Crystal, Case, Functional, Remark, "Surface segregation energy from a substitutional site in bulk Cu, solute at its most stable site on either fracture surface (negative if bound) [eV]"
Ti solute atom in the Σ7 (321)/[-111] symmetric tilt GB in face-centred cubic Cu, areal solute density 1/0.96 nm⁻², r2SCAN, not checked against measurements, -0.34